theta-aluminum oxide, (N_O–H_i) defect complex, charge +1, spin 1/2, on the O site with 3 Al at a mean 1.79 Å, about C1 symmetry, nucleus: O with 3 Al at 1.75 to 1.88 Å, 2.84 Å from the atom with the most spin by PBEsol on HSE06 geometries (remark: this charge is never the stable one) → isotropic ¹⁷O HFCC -1.20 MHz, A_dip(¹⁷O) (A∥ = A_iso + 2A_dip) -2.94 MHz, e²qQ/h for ¹⁷O 2.73 MHz, Voronoi spin population of the atom 0.016 electrons
zircon-type ZrSiO4, (Al_Si–N_O) defect complex, charge +3, spin 1/2, about C1 symmetry, nucleus: O with 1 Si at 1.63 Å and 2 Zr at 2.12 to 2.34 Å, 2.86 Å from the atom with the most spin by DD-PBE0 on HSE06 geometries → isotropic ¹⁷O HFCC -3.88 MHz, A_dip(¹⁷O) (A∥ = A_iso + 2A_dip) -1.82 MHz, e²qQ/h for ¹⁷O -2.99 MHz, Voronoi spin population of the atom 0.010 electrons
o-hafnia (No. 29), (La_Hf–Si_Hf) defect complex, charge 0, spin 1/2, about C1 symmetry, nucleus: O with 3 Hf at 2.06 to 2.12 Å, 2.56 Å from the atom with the most spin by DD-PBE0 on HSE06 geometries (remark: a lower, rearranged state exists; the electron may be partly the host's own) → isotropic ¹⁷O HFCC -8.08 MHz, A_dip(¹⁷O) (A∥ = A_iso + 2A_dip) -8.51 MHz, e²qQ/h for ¹⁷O 1.62 MHz, Voronoi spin population of the atom 0.048 electrons
ordered Hf0.5Zr0.5O2 (No. 7), (Sc_Hf–Y_Zr) defect complex, polar orthorhombic phase, Hf and Zr in alternate (001) planes, charge -1, spin 1/2, about C1 symmetry, nucleus: O with 1 Sc at 2.12 Å, 1 Hf at 2.17 Å and 1 Y at 2.37 Å, with the most spin by PBEsol on HSE06 geometries (remark: this charge is never the stable one) → isotropic ¹⁷O HFCC -23.9 MHz, A_dip(¹⁷O) (A∥ = A_iso + 2A_dip) -81.7 MHz, e²qQ/h for ¹⁷O -8.79 MHz, Voronoi spin population of the atom 0.550 electrons